Simulation summary

Compound & System & Functional & Remark & Result \\
\hline
gas-phase reaction TaEtCl4 → TaHCl4 + C2H4 & - & PBE0-D3(BJ) & not checked against measurements & reaction enthalpy at 298 K 135.5 kJ/mol; reaction entropy at 298 K and 1 bar 152 J/(mol K) \\
gas-phase reaction Rh(C2H4)2(acac) → Rh(C2H4)2 + acac & acac: acetylacetonate & r2SCAN+rVV10//PBE0-D3(BJ) & not checked against measurements & reaction enthalpy at 298 K 378.9 kJ/mol \\
gas-phase reaction MoOI3 → MoI3 + O & - & rev-vdW-DF2//PBE0-D3(BJ) & not checked against measurements & reaction enthalpy at 298 K 680.5 kJ/mol \\
gas-phase protolysis RhCp(CO)2 + HCl → RhCl(CO)2 + CpH & - & r2SCAN-D4//ωB97X-D3(BJ) & the same calculation in ωB97M-V missed its lab check on transition metals' reaction enthalpies & reaction enthalpy at 298 K 98.2 kJ/mol \\